First-principles data

* α-quartz SiO2 in P3221, +1% biaxial strain in the (0001) plane: Tersoff (force field) E_strain 0.887 meV atom⁻¹, average in-plane stress (σxx + σyy)/2 (tensile > 0) 1.031 GPa